According to rev-vdW-DF2, a 4-layer stack of GaS in AbbA BccB CbbC BccB stacking (sites lettered from the bottom, anions in capitals) (remark: not checked against measurements) has an E<sub>VBM</sub> − E<sub>vac</sub> (top side) of -5.936 eV and an E<sub>CBM</sub> w.r.t. the vacuum above the top surface of -4.175 eV.
According to PBEsol, a CuInP<sub>2</sub>S<sub>6</sub>-type monolayer of CuInP<sub>2</sub>Se<sub>6</sub> (at -4% biaxial strain, relaxed from a polar start, dipole pointing down) (remark: not checked against measurements; it has no polar well) has an E<sub>VBM</sub> − E<sub>vac</sub> (top side) of -4.771 eV and an E<sub>CBM</sub> w.r.t. the vacuum above the top surface of -4.017 eV.
At the r2SCAN+rVV10 level, a bilayer of BiTeCl (Te-Bi-Cl from the bottom) on BiTeCl (Cl-Bi-Te from the bottom) in AcB CbA stacking (sites lettered from the bottom, anions in capitals) (remark: not checked against measurements) shows a zone-center VBM energy with the top-side vacuum level set to zero of -6.681 eV, a contribution of layer 1 from the bottom to the valence band maximum of 50 %, a contribution of layer 2 from the bottom to the valence band maximum of 50 %, a Γ-valley conduction band edge E<sub>c</sub> relative to the vacuum level on the upper side of -5.018 eV, a projected weight of the lowest-energy conduction band state on layer 1 from the bottom of 50 % and a projected weight of the lowest-energy conduction band state on layer 2 from the bottom of 50 %.
According to r2SCAN+rVV10, an antiparallel bilayer of H-WTe2 on GaS in AbbA CbC stacking (sites lettered from the bottom, anions in capitals, strained to a common lattice) (remark: not checked against measurements) has a vacuum-aligned VBM at K (upper-side vacuum) of -4.901 eV, a contribution of layer 1 from the bottom to the valence band maximum of 0.00 %, a contribution of layer 2 from the bottom to the valence band maximum of 100 %, a K-point conduction-band minimum (CBM) measured from the upper-surface vacuum level of -3.791 eV, a projected weight of the lowest-energy conduction band state on layer 1 from the bottom of 0.00 % and a projected weight of the lowest-energy conduction band state on layer 2 from the bottom of 100 %.
At the optB86b-vdW level, a bilayer of GaSe-type In2SeTe (Se-In-In-Te from the bottom) in AbbA BaaB stacking (sites lettered from the bottom, anions in capitals) (remark: not checked against measurements) shows an E<sub>VBM</sub> − E<sub>vac</sub> (top side) of -5.250 eV and an E<sub>CBM</sub> w.r.t. the vacuum above the top surface of -4.464 eV.
At the PBEsol with spin-orbit coupling level, single layer Sn<sub>2</sub>SeTe of SnS type (upper: Sn and Se, lower: Sn and Te) (relaxed from a polar start) (remark: not checked against measurements) shows a valence band top relative to E<sub>vac</sub> above the layer, at k = 0.80 k<sub>X</sub> on Γ–X of -4.010 eV and a conduction band minimum relative to the vacuum above (at 0.16 of the way from X to S) of -3.584 eV.
At the optB86b-vdW level, monolayer GaSe-type AlSe on a polar monolayer of α-In2Se3-type Ga2Se3 (1×1 on 1×1 cells, the polar layer strained to fit, the polar layer's dipole away from GaSe-type AlSe, which lies on its sixfold side) (remark: not checked against measurements) shows an E<sub>VBM</sub> − E<sub>vac</sub> (top side) of -5.858 eV and an E<sub>CBM</sub> w.r.t. the vacuum above the top surface of -4.883 eV.
At the LDA level, a bilayer of GaSe-type Ga2SeTe (Te-Ga-Ga-Se from the bottom) on SnSe2 in AbC BccB stacking (sites lettered from the bottom, anions in capitals, strained to a common lattice) (remark: not checked against measurements; rough, as the gap is nearly or fully closed) shows an E<sub>VBM</sub> − E<sub>vac</sub> (top side) of -5.308 eV and an E<sub>CBM</sub> w.r.t. the vacuum above the top surface of -5.426 eV.
According to rev-vdW-DF2 with spin-orbit coupling, a bilayer of α-In2Se3-type Al2Se3 (fourfold side down) in AbBcA BaAcB stacking (sites lettered from the bottom, anions in capitals) (remark: not checked against measurements; rough, as the gap is nearly or fully closed) has a zone-center VBM energy with the top-side vacuum level set to zero of -6.570 eV, a contribution of layer 1 from the bottom to the valence band maximum of 0.00 %, a contribution of layer 2 from the bottom to the valence band maximum of 100 %, a conduction band minimum at M relative to the top vacuum level of -6.508 eV, a projected weight of the lowest-energy conduction band state on layer 1 from the bottom of 98 % and a projected weight of the lowest-energy conduction band state on layer 2 from the bottom of 2 %.
At the PBEsol with spin-orbit coupling level, single-layer NbOI<sub>2</sub> with the NbOI<sub>2</sub> structure (at +2% strain along the halogen-bridged axis with the other axis held, relaxed from a polar start) (remark: not checked against measurements) shows a zone-center VBM energy with the top-side vacuum level set to zero of -5.167 eV and a Γ-valley conduction band edge E<sub>c</sub> relative to the vacuum level on the upper side of -4.591 eV.